When P incorporated in place of trivalent Si (bonded to three Si) near the interface of the HfSiO4/Si(001) stack (0.7 Å into the Si from interface 1, the upper (001) face of Si against HfSiO4) is calculated with r²SCAN (remark: one site in one model; not checked against measurements), the passivation reaction energy (negative if exothermic) exchanging atoms with black P and Si (Fermi level at mid-gap of Si) is -1.40 eV.